MgZn3O4 in P3m1, No. 156 / r²SCAN / net magnetic moment μ 0.00 μB per atom
ScNiAs in F-43m, No. 216 / HSE06 / net magnetic moment μ 0.00 μB per atom
Fe4Co3IrAl5Si3 in R3m, No. 160 / PBEsol / net magnetic moment μ 0.00 μB per atom
NaMo3Tc3Te3Se3S2 in R3 / r2SCAN+rVV10 / net magnetic moment μ 0.00 μB per atom
Cs3In2Sb3 in Cmcm, No. 63 / r2SCAN+rVV10 / net magnetic moment μ 0.00 μB per atom
Cs3NbTe4 in Pnma, No. 62 / r2SCAN+rVV10 / net magnetic moment μ 0.00 μB per atom
Tm5AsS5 in C2/m / r²SCAN (remark: 4f moments left out) / net magnetic moment μ 0.00 μB per atom
MgInMoF6 in Imma, No. 74 / r2SCAN+U / net magnetic moment μ 0.00 μB per atom
VGe in P213, No. 198 / r²SCAN / net magnetic moment μ 0.00 μB per atom
NaMo2O4 in P-1, No. 2 / r2SCAN+U / net magnetic moment μ 0.00 μB per atom
Bi4GeO7Te in Pmc21, No. 26 / r²SCAN / net magnetic moment μ 0.00 μB per atom
Zr2TiN4 in Fd-3m, No. 227 / r²SCAN / net magnetic moment μ 0.00 μB per atom
La3Co2Ga3O12 in Ia-3d, No. 230 / r²SCAN / net magnetic moment μ 0.00 μB per atom
Li2Zn2InGa5As8 in Pmm2, No. 25 / PBEsol / net magnetic moment μ 0.00 μB per atom
TiV6O8 in I-42m / r2SCAN+U / net magnetic moment μ 0.00 μB per atom
CoAl5(BO3)6 in P-1, No. 2 / r²SCAN / net magnetic moment μ 0.00 μB per atom